Task: estimate the HSE06 on r2SCAN+rVV10 geometries result for a polar o-phase (Pca21) Hf0.5Zr0.5O2 (100) film with 6 layers of metal ions and vacuum on both sides (polar axis: c, ordering: alternate Hf and Zr planes, adsorbate loading per face: 2 HCl per 26 Å²) (remark: not checked against measurements; the bare film is only metastable; sensitive to the arrangement of H).
Answer: change in ionisation energy from the bare film (from the bulk band edge, mean of both faces) 0.94 eV